DFT results

Crystal; Space group; System; Functional; Remark; E_form [eV/atom]; observed
Bi4SeTe5; Pm, No. 6; -; PET-MAD-S 1.6 (machine-learned potential); doubtful: it includes the strain energy of another functional's geometry; -0.3; -
WRu; R-3m, No. 166; -; r2SCAN+SOC; doubtful: it includes the strain energy of another functional's geometry; 0.2; -
TiGeSi; Fdd2, No. 43; -; PBE; doubtful: it includes the strain energy of another functional's geometry; -0.5; -
RuIrNiSi6; Imm2, No. 44; -; PBEsol; -; -0.5; -
Sr4PdPb; Pmn21; -; PET-OMAD-S (machine-learned potential); -; -0.4; -
SiGeO4; C2221, No. 20; -; r2SCAN; -; -2.4; -
CsRbKScH6; F-43m; -; PBE; -; -0.3; -
Zn6P3I2Br; P31m, No. 157; -; PBE; doubtful: it includes the strain energy of another functional's geometry; -0.4; -
α-CdSO4; Pmn21; -; r2SCAN+D3(BJ); -; -1.6; formation enthalpy = -926.17 kJ/mol, or -1.5999 eV/atom (298 K)
TiNbC2; R-3m, No. 166; -; PET-OMAD-S (machine-learned potential); -; -0.8; -
LiBi4Sb4InTe14; P2/m, No. 10; -; PBE+D3(BJ); -; -0.2; -
CsErS4; P4/nbm, No. 125; -; r2SCAN; "not the ground state; doubtful: it includes the strain energy of another functional's geometry"; -1.4; -
PbO; Pmn21, No. 31; ultrathin sheet, 1 layer; PBE; doubtful: it includes the strain energy of another functional's geometry; -1.1; -
BiSc2SbSe2Te4; Pm, No. 6; -; PBEsol; doubtful: it includes the strain energy of another functional's geometry; -0.7; -
Ca3Ag2AuPSb2; Pm, No. 6; -; PET-OMat-S (machine-learned potential); -; -0.7; -
InGaAlN3; Cm; -; PET-MAD-S 1.6 (machine-learned potential); -; -0.8; -
Bi4S5Te; C2/m, No. 12; -; PBE+D3(BJ); -; -0.4; -
BaFeCoAs2; I-4m2, No. 119; -; PBE; -; -0.6; -
HfTa2C3; Immm; -; PET-OMat-S (machine-learned potential); -; -0.8; -
CrB-type YSi; -; -; PBE; -; -0.9; formation enthalpy = -135 kJ/mol (298 K)
Te3Se5; Pm-3m, No. 221; -; PBEsol; -; 0.1; -
HfZrN2; Pmmn, No. 59; -; PET-OMat-S (machine-learned potential); -; -1.8; -
Cs2LiVO4; Cmc21, No. 36; -; r2SCAN+rVV10; doubtful: it includes the strain energy of another functional's geometry; -2.5; -
tetradymite-type Sb2SeTe2; R-3m, No. 166; -; r2SCAN+D4; doubtful: it includes the strain energy of another functional's geometry; -0.2; -